Calculated properties

| crystal | space group | functional | remark | density of states within about 0.2 eV of the Fermi level [states/eV per atom] |
|---|---|---|---|---|
| Se2 Ti1 | P4_2/nmc | GFN1-xTB (tight binding) | doubtful | 1.926 |